Task: estimate the r²SCAN+rVV10 result for the (100) surface of Nb2SeF14 (space group P21/c).
Answer: surface energy σ 0.09 J m-2

Task: estimate the r2SCAN meta-GGA result for Fe5Co (space group Cmmm, no. 65).
Answer: volumetric mass density 8.13 g/cc, E_compound − E_competing phases 5 meV atom⁻¹, cohesive energy (E_coh) 4.76 eV per atom and DOS at the Fermi level 0.54 per eV per atom

Task: estimate the GGA-PBEsol result for TiNb2B4 (space group Immm, no. 71).
Answer: shear modulus G 228 GPa and elastic modulus 535 GPa

Q: What does HSE06 hybrid DFT give for wolframite-type ScTaO4 (space group P2/c)?
A: The bulk modulus K at the HSE06 level is 193 GPa, the shear modulus (HSE06) is 82 GPa and the HSE06 Young's modulus is 217 GPa.

Q: What does r2SCAN meta-GGA give for scheelite-type ZrGeO4?
A: The depth of the electron polaron state below the conduction band minimum is 1.51 eV, the self-trapping energy EST for electrons is 0.26 eV and the depth of the self-trapped electron level on Zr is 0.00 eV.

Task: estimate the r2SCAN meta-GGA result for Ca2RhIrO6 (space group C2/m, no. 12).
Answer: heat of formation -1.92 eV per atom

Q: What does r2SCAN meta-GGA give for a (01-12) slab of MoCo (space group R-3m, no. 166)?
A: The surface energy σ is 2.97 J m-2.

Task: estimate the the study of a defect (r²SCAN, along one configuration coordinate) result for substitutional Mn on the Al site in Sr12Al14O33 (space group I-4, no. 82).
Answer: defect luminescence FWHM at 300 K 0.83 eV and Huang-Rhys factor of the defect 20.5